First-principles data

When gaseous Si(OMe)3(dmp) (name: (3-dimethylaminopropyl)trimethoxysilane) is calculated with ωB97X-D3(BJ), the shortest Si-O distance (center to ligand) is 1.640 Å, the longest Si-O distance (center to ligand) is 1.662 Å, the Si-C distance (center to ligand) is 1.862 Å, the Si-N distance is 2.895 Å, the C-Si-N angle is 74 degrees and the smallest C-Si-O angle is 107 degrees.